{"compound": "InGaZnO4", "space_group": "P2/m", "system": "interstitial O next to interstitial O, with its cations ordered, net spin 1 μB at charge -1 and 0 μB at charge -2", "method": "HISS", "remark": "one charge is never the lowest (negative U); the pair isn't bound at some charges; this method missed its lab check", "(2−/−) charge transition level above the VBM [eV]": 2.53, "(2−/−) charge transition level below the CBM [eV]": 1.51}
{"compound": "reaction SiH4* + F* → SiH3* + HF* on Si-terminated IrSi(011) (axes b < a < c) precovered with 5.1 F per nm²", "system": "1.57 nm² cell", "method": "r2SCAN+rVV10//rev-vdW-DF2", "remark": "the same calculation in rev-vdW-DF2 missed its lab check on clean surfaces' barriers; the barrier may be too high, as the path starts above the reactants' lowest state; DFT didn't follow the whole path; the clean surface's value is doubtful", "transition-state destabilization relative to the clean surface, both energies referenced to the gas (positive = less stable) [eV]": 0.41}
{"compound": "an extra Ru atom in amorphous ZrSiO4", "system": "Fermi level at mid-gap", "method": "DFT-r2SCAN", "remark": "not checked against measurements; a learned potential made the glass", "stable charge state q [e]": 1}
{"compound": "clean Si(100)-p(2×2) with buckled dimers", "system": "C atom (in C8H21N2Si; bonded to 3 C and N; C-C 1.52 to 1.53 Å, C-N 1.53 Å) of reacted SiH2(NHtBu)2 (split into C8H21N2Si (on Si) and H (on Si)), coverage 0.42 per nm²", "method": "r2SCAN ΔSCF on r2SCAN+rVV10 geometries", "remark": "its lab check passed, but had no case like this; other products may be lower", "binding energy E_b of the carbon 1s level with respect to the vacuum level of the surface without adsorbates (calibrated to one measured line) [eV]": 291.60}
{"compound": "hexagonal SiC", "space_group": "P63mc, no. 186", "system": "H interstitial at the (6,2) double Shockley stacking fault on the (0001) plane, 4H polytype, Zhdanov numbers counted towards the Si face, charge +1", "method": "r2SCAN (VASP)", "remark": "not checked against measurements; a relaxation didn't converge; the roomier sites of the hexagonal layers at the fault's edges weren't tried; uncertain by about 0.01 eV from the potential step across the fault", "segregation energy at the lowest site near the fault centre, negative if bound, from the lower-energy side of the polar fault [eV]": 0.003}
{"compound": "amorphous indium-gallium oxide (1:5 In:Ga)", "system": "Ga atom (bonded to 6 O; to 5 O without the defect; 2.57 Å from the defect) at interstitial H (charge -1; as a hydroxyl; nearest metals Ga at 2.6 Å, In at 2.7 Å, Ga at 2.8 Å, Ga at 3.1 Å and Ga at 3.2 Å)", "method": "DFT-r2SCAN", "remark": "not checked against measurements; a learned potential made the glass; metals trap two of the electrons, and in HSE06 such forms are almost never as stable as charge +1; includes a lasting rearrangement of the glass; without the cell's charged background, about 0.2 eV higher per unit of positive charge; with the core hole its sign may differ", "ΔE_B(Ga 1s, initial state) with respect to the pristine-film Ga average [eV]": -0.07, "Ga 1s binding energy shift in the initial-state approximation, relative to the same atom without the defect [eV]": -0.01}
{"compound": "bare Al(111)", "system": "reaction OH* → O* + H* (ligand's decomposition on a metal; following H2O → OH* + H), 1.10 nm² cell", "method": "transition-state theory on RPBE//r2SCAN+rVV10", "remark": "not checked against measurements", "log10 of the rate constant in s⁻¹ at 100 °C": 2.9, "log10 of the rate constant in s⁻¹ at 200 °C": 5.0, "log10 of the rate constant in s⁻¹ at 300 °C": 6.4, "log10 of the rate constant in s⁻¹ at 400 °C": 7.4}
{"compound": "substitutional Si on the C site near the SiO2/4H-SiC(1-100) interface", "system": "1.0 Å into the 4H-SiC from interface 2, at a site bonded to 4 Si", "method": "DFT-HSE06", "remark": "one site in one model; this method missed its lab check", "(+1/0) charge transition level above the VBM of 4H-SiC [eV]": 0.44, "ε(+1/0) relative to the conduction band minimum of 4H-SiC, measured downward [eV]": 2.70, "trap energy E_T − E_V for the +1/0 transition, with respect to the a-SiO2 valence band [eV]": 2.94, "E_CBM(a-SiO2) − ε(+1/0) [eV]": 4.54}
{"compound": "non-crystalline In–Ga–Zn oxide with [In]:[Ga]:[Zn] = 1:1:4", "system": "Ga atom (bonded to 5 O at 1.82 to 2.10 Å), defect-free, quenched sample 6", "method": "DFT-r2SCAN", "remark": "such values missed their lab check; a learned potential made the glass", "C_Q (e²qQ/h) of ⁷¹Ga [MHz]": -22.5, "EFG tensor asymmetry": 0.60}
{"compound": "AlN", "system": "aluminum-site cobalt, charge -2, spin 1, about C1 symmetry, nucleus: N with 3 Al at 1.81 to 1.82 Å and 1 Co at 2.11 Å, 2.11 Å from the atom with the most spin", "method": "DFT-HSE06", "remark": "the sign means little, as η is near 1", "C_Q(¹⁴N) [MHz]": -0.36, "asymmetry parameter of the electric-field-gradient (EFG) tensor": 0.94}
{"compound": "GaN", "system": "nitrogen-site phosphorus adjacent to fluorine at an interstitial site, net spin 0 μB at charge +1 and 1 μB at charge 0", "method": "DFT-r2SCAN", "remark": "one charge is never the lowest (negative U); from an extrapolated curve; such values missed their lab check", "ΔE_rel at q = 0, initial geometry q = +1 [eV]": 2.12}
{"compound": "hydroxylated α-cristobalite SiO2(101) (single silanols, 4.9 OH/nm²)", "system": "band of the Si-O stretch of OH bonded to Si (mixed with the motion of the slab's own bonds; bend of OH bonded to Hf and Si; 6 modes per cell) at the reacting site after the step O-H* + Hf(OiPr)4 → O-Hf(OiPr)3* + iPrOH, 1.6 nm² cell", "method": "DFT-PBEsol", "remark": "another conformer than in r2SCAN+rVV10; the product may have lower forms", "mean length of the bonds involved in the stretch [angstrom]": 1.626}
{"compound": "reaction Cu(acac) + CH3CH2I → Cu(C2H5)(acac)I in the gas phase", "system": "acac: acetylacetonate", "method": "transition-state theory with Eckart tunneling on r2SCAN-D4//ωB97X-D3(BJ)", "remark": "the same calculation in ωB97M-V missed its lab check on rates; overstated, as the saddle lies below the reactants; may be far slower at low pressure; backside and radical paths weren't searched", "log10 k_HPL at 100 °C (k in cm³/molecule/s)": -9.6, "log10 k_HPL at 200 °C (k in cm³/molecule/s)": -9.6, "log10 k_HPL at 300 °C (k in cm³/molecule/s)": -9.5, "log10 k_HPL at 400 °C (k in cm³/molecule/s)": -9.5}
{"compound": "zincblende Zn0.67Mg0.33O with 2.08% Zr and 2.08% charge-compensating vacancies on the cation sublattice", "system": "stress-free, one quasi-random Zn30Mg16ZrO48 cell", "method": "DFT-PBEsol", "remark": "the same calculation in HSE06 missed its lab check", "computed VBM–CBM gap (counting any defect levels) [eV]": 1.12}
{"compound": "reaction Al(CH3CH(CH2)CH3)3Cl* + Co(tmeda)Cl* → Co(CH3CH(CH2)CH3)(tmeda)Cl* + Al(CH3CH(CH2)CH3)2Cl* on Al/Co-terminated CoAl(110)", "system": "tmeda: tetramethylethylenediamine", "method": "harmonic transition-state theory on r2SCAN+rVV10//rev-vdW-DF2", "remark": "the same calculation in rev-vdW-DF2 missed its lab check on barriers; a bond is so stretched that an adsorbate may be little more than its pieces; the energy of spin polarization is rev-vdW-DF2's; may be too high, as its change with spin is borrowed; only an estimate, as no saddle converged; the slab's lower magnetic state isn't used", "base-10 logarithm of the per-site reverse rate constant in s⁻¹ at 300 °C and unit coverages": -11.3}
{"compound": "clean m-HfO2(-111)", "system": "surface Hf atom (bonded to 6 O, and to O of the adsorbate; 1.1 Å below the adsorbate-free surface's top heavy atom; one of 3 alike) beside intact adsorbed W(CO)6, coverage 0.76 per nm²", "method": "r2SCAN ΔSCF on r2SCAN+rVV10 geometries", "remark": "its lab check passed, but had no case like this; less sure for a transition metal in a compound", "Hf 4f7/2 binding energy shift relative to the substrate peak [eV]": 0.18, "initial-state contribution to the substrate-referenced hafnium 4f7/2 binding-energy shift [eV]": 0.15, "ΔBE_final(Hf 4f7/2) vs. substrate peak [eV]": 0.03}
{"compound": "non-crystalline In–Ga–Zn oxide with [In]:[Ga]:[Zn] = 3:2:1", "system": "O atom (bonded to 3 In; 3.71 Å from the defect) at an O vacancy (charge 0; the missing O was bonded to 2 In, 1 Ga and 1 Zn; nearest metals Zn at 1.5 Å, Ga at 1.7 Å, In at 2.2 Å, In at 2.7 Å and In at 3.2 Å)", "method": "DFT-r2SCAN", "remark": "not checked against measurements; a learned potential made the glass; with the core hole its sign may differ", "ΔE_B(O 1s, initial state) with respect to the pristine-film O average [eV]": 0.05, "O 1s binding energy shift in the initial-state approximation, relative to the same atom without the defect [eV]": 0.10}
{"compound": "the gas-phase ligand exchange Sn(N(CH3)2)4 + Al(CH3)3 → Sn(N(CH3)2)3(CH3) + Al(N(CH3)2)(CH3)2", "method": "PW6B95-D3(BJ)//ωB97X-D3(BJ)", "remark": "not checked against measurements", "singlet TS enthalpy relative to isolated reactants (T = 298 K) [kJ mol⁻¹]": -65.4}
{"compound": "Br/Ge(111) at a coverage of one Br on every top-layer Ge atom", "system": "etch step (*Ge)2GeBr2 → the surface without it + GeBr2(g) (GeBr2 leaving; once the site has reacted with 1 HBr), 1.25 nm² cell", "method": "HSE06-D3(BJ)//r2SCAN+rVV10", "remark": "r2SCAN+rVV10 missed its lab check on desorption; includes the relief of any strain from the step before; includes the strain of a crowded layer", "energy of reaction to form the isolated products [eV]": 0.93, "E_des of the gaseous product [eV]": 0.70}
{"compound": "8-formula-unit CaTiO3 perovskite supercell with 1 Ba substituted for Ca and 1 Hf for Ti", "system": "one quasi-random cell, stress-free, space group P1", "method": "HSE06 on r2SCAN+rVV10 geometries", "remark": "not checked against measurements", "computed VBM–CBM gap [eV]": 4.05}
{"compound": "Bi solute at the Σ9(114)[1-10] STGB in bcc Mo", "system": "substituting on the most open Mo site, one solute atom per 0.84 nm²", "method": "DFT-r2SCAN", "remark": "this method missed its lab check", "segregation energy ΔE_seg from a bulk Mo substitutional site (negative if bound) [eV]": -1.97}
{"compound": "amorphous phase of La2O3", "system": "reaction La-O + NH3 → La-NH2 + H-O of one molecule with one La-O bond, at one 2.36 Å bond picked as typical, with the attacked La bonded to 6 O, and the leaving O to 4 La at angles of 100°, 120° and 133° to the bond, with the molecule beside it, before it reacts", "method": "r2SCAN+rVV10", "remark": "a learned potential made the glass; other bonds change too", "separation between the La under attack and the departing O [angstrom]": 2.38, "separation between the La under attack and the incoming molecule's N [angstrom]": 4.07, "r(N_mol···H_transferred) [angstrom]": 1.02, "distance d(O–H) between the leaving and transferred atoms [angstrom]": 2.50}
{"compound": "intermediate of the gas-phase silylation Cu(dmap)2 + SiH2Cl2 → Cu(SiHCl2)(dmap) + Hdmap", "system": "doublet, whose only reacting bonds are the old Cu-O and the new H-O; Hdmap: 1-dimethylamino-2-propanol, dmap: 1-dimethylamino-2-propoxide", "method": "ωB97X-D3(BJ)", "Cu-N internuclear distance for the bond broken in going from reactants to products [angstrom]": 2.05, "Mayer bond order (MBO) of the Cu–N bond cleaved during the reaction": 0.85, "H-Si internuclear distance for the bond broken in going from reactants to products [angstrom]": 2.13, "Mayer bond order (MBO) of the H–Si bond cleaved during the reaction": 0.38, "Cu–Si distance (bond formed in the reaction) [angstrom]": 3.63, "copper-silicon bond order from Mayer analysis for the bond that the reaction forms": 0.03}
{"compound": "SiF4* on Si-terminated Mo3Si(110) precovered with 14.8 Si*/nm²", "system": "1.35 nm² cell", "method": "rev-vdW-DF2", "remark": "the layer has a lower arrangement that the search missed", "longest F–Si bond in the adsorbed species [angstrom]": 1.58}
{"compound": "surface reaction CH3CH(CH3)OH_ads → CH3CH(CH2)OH_ads + H_ads on Ru(0001) with 5.9 × 10¹⁴ cm⁻² of preadsorbed CH3", "system": "1.02 nm² cell", "method": "harmonic transition-state theory on r2SCAN+rVV10//rev-vdW-DF2", "remark": "the same calculation in rev-vdW-DF2 missed its lab check on clean surfaces' barriers; any barrier to entering the layer is left out; may be too fast, as any rise to the separated fragments isn't counted", "log10 of the reactive uptake coefficient at 300 °C, excluding site blocking by the layer": -6.0}
{"compound": "orthorhombic TiSi", "space_group": "Pnma, no. 62", "system": "Ru impurity, rich limits set by the pure elements or spontaneous vacancies, ignoring other compounds", "method": "RPBE on r2SCAN geometries", "remark": "the same calculation in r2SCAN missed its lab check", "activation energy for Ti-vacancy-mediated diffusion at equilibrium under Ti-rich conditions, referenced to the most stable site [eV]": 7.16, "Q (V_Ti mechanism, equilibrium, Si-rich, from the most stable site) [eV]": 4.23}
{"compound": "amorphous gallium-zinc oxide (5:1 Ga:Zn)", "system": "O atom (bonded to 3 Ga; 2.81 Å from the defect) at interstitial H (charge -1; as a hydroxyl; nearest metals Ga at 2.3 Å, Ga at 2.6 Å, Ga at 2.7 Å, Zn at 3.0 Å and Ga at 3.2 Å)", "method": "DFT-r2SCAN", "remark": "not checked against measurements; a learned potential made the glass; metals trap two of the electrons; includes a lasting rearrangement of the glass; without the cell's charged background, about 0.2 eV higher per unit of positive charge; with the core hole its sign may differ", "ΔE_B(O 1s, initial state) with respect to the pristine-film O average [eV]": 0.71, "O 1s binding energy shift in the initial-state approximation, relative to the same atom without the defect [eV]": -0.06}
{"compound": "inward diffusive transport of F at the mixed Ni–Si termination of NiSi(111)", "system": "axes b < a < c, the most weakly bound atom of an adsorbed layer of 10.4 F atoms/nm² (8 per cell), with the others left on the surface, from its most stable site on the surface to that up to 2.15 Å deep", "method": "RPBE on rescaled rev-vdW-DF2 geometries", "remark": "not checked against measurements; metastable, as a structure with a displaced host atom lies lower; the saddle leads to a state with another adatom moved", "E_a (overall, without ZPE) [eV]": 3.38}
{"compound": "cubic OsAl", "space_group": "Pm-3m, no. 221", "system": "aluminum-site calcium", "method": "DFT-r2SCAN", "q_Bader(Ca) [e]": 1.13, "local magnetic moment on Ca [μ_B]": 0, "Ω_rel [Å³]": 10.1, "d_min(Ca-Os) [angstrom]": 2.72, "d_min(Ca-Al) [angstrom]": 2.99}
{"compound": "cubic Au", "space_group": "Fm-3m, no. 225", "system": "substitutional Ar on the Au site at the 1/2⟨110⟩ 60° dislocation, Burgers vector 1/2⟨110⟩, line along ⟨110⟩, glide plane (111), one defect per 8.7 Å of line", "method": "DFT-PBEsol", "remark": "the same calculation in r2SCAN missed its lab check in other metals", "E_b to the dislocation, positive if attractive [eV]": 0.53}
{"compound": "gaseous TiH2Cl2", "system": "name: dichlorodihydridotitanium", "method": "G0W0@ωB97X-D3(BJ)//ωB97X-D3(BJ)", "remark": "not checked against measurements", "electron binding energy of occupied level 7, numbered downward from the highest with degenerate levels taken together [eV]": 13.9, "electron binding energy of occupied level 8, numbered downward from the highest with degenerate levels taken together [eV]": 24.9}
{"compound": "Mg on Hf's site near the interface of amorphous HfO2 on amorphous SiO2", "system": "0.2 Å into the amorphous SiO2 from interface 2, at a site bonded to 7 O, Fermi level at the VBM of amorphous HfO2, against hcp Mg and hcp Hf", "method": "DFT-r2SCAN", "remark": "one site in one model; includes a wider rearrangement of the stack; not converged with the cell's size; not checked against measurements", "ΔH_f (q = 0) [eV]": 6.11}